Computed values

crystal  symmetry  system  method  result
K₂NaAgAl₄S₈  P2₁2₁2₁  (0 0 1) facet  r2SCAN+rVV10  ionization energy 5.1 eV
ordered PbSb₀.₂₅P₀.₇₅  P3̄  temperature: 300  Boltzmann equation in r2SCAN+rVV10  mean lattice thermal conductivity at 300 K by the Boltzmann equation in r2SCAN 1.01 W/(m K); lattice thermal conductivity in its worst direction at 300 K by the Boltzmann equation in r2SCAN 0.48 W/(m K); ratio of the best direction's lattice thermal conductivity to the worst's at 300 K by the Boltzmann equation in r2SCAN 2.65; mean width of the phonons, as a share of their frequency, at 300 K by the Boltzmann equation in r2SCAN 1.74 %; share of the lattice thermal conductivity that is tunnelling between modes at 300 K by the Boltzmann equation in r2SCAN 5.39 %
Co₁₇Al₁₅  P4/mmm  -  r2SCAN, with independent particles  film's extinction coefficient k at 248 nm 1.61; film's refractive index n at 248 nm 2.93
La₂O₂(O₂)  Immm  -  r2SCAN  shear modulus 28 GPa; Young's modulus 77 GPa
Ti₃Mn₄Co₅Ge₄  R3m  -  r2SCAN  formation energy -0.3 eV/atom
Ba3Bi4O12  Im-3m  (310) surface  r2SCAN+rVV10  surface energy 1.0 J/m2
Ti₅Cu₄B₈  Immm  -  r2SCAN  formation energy -0.8 eV/atom
K₂TlSbTe₃  P2₁3  -  PBEsol  net magnetic moment 0.0 μB/atom